Simulation summary

crystal & symmetry & theory & magnetic moment per atom [Bohr magnetons per atom] \\
\hline
C₃NY₈ & #166 & DFT-r2SCAN & 0.12 \\